{"formula": "C10H11NO3S", "sg": "No. 2", "xc": "r2SCAN+rVV10", "energy spacing of the two uppermost valence bands [eV]": 0.14}
{"formula": "Ga1 Hf1 Zn1", "sg": "No. 12", "xc": "DFT-r2SCAN", "lightness (L*)": 75, "a* coordinate in CIELAB color space": 0.00, "CIE 1976 b* coordinate": 0.00, "metric chroma C*_ab": 0.00}
{"formula": "Te", "sg": "No. 221", "xc": "r2SCAN+rVV10", "bare Drude plasma energy [eV]": 11.03, "minimum unscreened plasma energy over polarizations [eV]": 10.96, "energy of the lowest plasmon mode [eV]": 5.47, "plasmonic figure of merit −ε′/ε″ at 633 nm": 14, "solar absorptance of an opaque sample [%]": 2, "visible transmittance T_vis at a film thickness of 10 nm [%]": 29}
{"formula": "Sc5O5N", "sg": "C2/m", "xc": "DFT-r2SCAN", "R at λ = 450 nm [%]": 3, "R at λ = 550 nm [%]": 38, "R at λ = 633 nm [%]": 57, "R at λ = 650 nm [%]": 59}
{"formula": "C13H11BrO2S", "sg": "No. 2", "xc": "r2SCAN+rVV10", "energy spacing of the two uppermost valence bands [eV]": 0.15}
{"formula": "S1 Sc6 Te2", "sg": "No. 12", "xc": "DFT-r2SCAN", "real part of the relative permittivity at 633 nm": 0.45, "ε″(633 nm)": 14}
{"formula": "In4 Pd5 Zn1", "sg": "No. 123", "xc": "DFT-r2SCAN", "bare Drude plasma energy [eV]": 7.22, "minimum unscreened plasma energy over polarizations [eV]": 6.64, "energy of the lowest plasmon mode [eV]": 11.80, "plasmonic figure of merit −ε′/ε″ at 633 nm": 1.3, "solar absorptance of an opaque sample [%]": 28, "visible transmittance T_vis at a film thickness of 10 nm [%]": 54}
{"formula": "Al1 Cs1 Ge1 Se3", "sg": "No. 63", "xc": "r2SCAN+rVV10", "energy spacing of the two uppermost valence bands [eV]": 0.74}
{"formula": "TiMo2S4", "sg": "C2/m", "xc": "DFT-r2SCAN", "principal component of the electric field gradient at the titanium site [×10²¹ V/m²]": -0.72, "electric field gradient asymmetry η at the titanium nucleus": 0.42, "magnitude of the Ti quadrupole coupling constant [MHz]": 4.30, "highest pure quadrupole resonance frequency of titanium [MHz]": 0.905, "principal component of the electric field gradient at the molybdenum site [×10²¹ V/m²]": 3.37, "electric field gradient asymmetry η at the molybdenum nucleus": 0.51}
{"formula": "Sc1 Sn2 Zn1", "sg": "No. 123", "xc": "DFT-r2SCAN", "ε″ (interband, 0.5 eV)": 95, "ε″ (interband, 0.75 eV)": 66, "ε″ (interband, 1 eV)": 39, "ε″ (interband, 1.25 eV)": 29, "ε″ (interband, 1.5 eV)": 27, "ε″ (interband, 2 eV)": 21}
{"formula": "Al3 Cu2 Ni1 Sc2 Y1", "sg": "No. 38", "xc": "DFT-r2SCAN", "4d-projected electron count per Y site in the occupied bands": 2.3, "occupied Y 4d band center relative to the Fermi level [eV]": -2.10, "3d-projected electron count per Sc site in the occupied bands": 1.8, "occupied Sc 3d band center relative to the Fermi level [eV]": -1.74, "3d-projected electron count per Ni site in the occupied bands": 8.9, "occupied Ni 3d band center relative to the Fermi level [eV]": -2.03}
{"formula": "As1 Cl6 Fr2 Tl1", "sg": "No. 225", "xc": "r2SCAN+rVV10", "m*_DOS (electrons) [m₀]": 1.2, "N_C (300 K) [cm⁻³]": 3.3e+19, "CB1–CB2 separation [eV]": 0.00, "effective mass of a hole (m*_h) [m₀]": 0.16, "effective hole mass for density of states calculations [m₀]": 0.15, "N_V (300 K) [cm⁻³]": 1.5e+18}
{"formula": "Ca4 Pt1 Zn3", "sg": "No. 25", "xc": "DFT-r2SCAN", "ε″ (interband, 0.5 eV)": 83, "ε″ (interband, 0.75 eV)": 41, "ε″ (interband, 1 eV)": 25, "ε″ (interband, 1.25 eV)": 16, "ε″ (interband, 1.5 eV)": 14, "ε″ (interband, 2 eV)": 8.3}
{"formula": "Al4 La1 Pt2", "sg": "No. 62", "xc": "DFT-r2SCAN", "average partial charge on lanthanum by Bader partitioning [e]": 1.54, "average partial charge on platinum by Bader partitioning [e]": -3.79, "average partial charge on aluminum by Bader partitioning [e]": 1.51}
{"formula": "Ba1 K2 Np1 S4", "sg": "No. 10", "xc": "DFT-HSE06", "calculated minimum direct energy gap [eV]": 2.50}
{"formula": "Ni2N", "sg": "P4/mmm", "xc": "DFT-r2SCAN", "bare Drude plasma energy [eV]": 5.00, "minimum unscreened plasma energy over polarizations [eV]": 4.43, "energy of the lowest plasmon mode [eV]": 10.78, "solar absorptance of an opaque sample [%]": 43, "visible transmittance T_vis at a film thickness of 10 nm [%]": 26, "hyperbolic window width [eV]": 0.00}